Q: What does r²SCAN+D3(BJ)-ATM give for BiSb3O2Se4 (Cm) (remark: doubtful: it includes the strain energy of another functional's geometry)?
A: The enthalpy of mixing ΔH_mix from the Cmc21 end members Bi2OSe2 and Sb2OSe2 is 12.36 meV atom⁻¹.